Computed values

- diamond cubic Si in Fd3̄m, point defect Taᵢ, charge 0, spin 1/2, about C3v symmetry, nucleus: Ta with 10 Si at 2.45 to 2.81 Å, part of the defect and with the most spin: DD-PBE0 on HSE06 geometries (remark: sensitive to the k-mesh) local spin population from Voronoi analysis 0.289 electrons
- 4H-SiC, point defect B_Si, 4H polytype, charge 0, spin 1/2, on the hexagonal site of Si, about Cs symmetry, nucleus: C with 4 Si at 1.89 Å, 2.96 Å from the atom with the most spin, mean of 2 alike: r²SCAN on HSE06 geometries local spin population from Voronoi analysis 0.051 electrons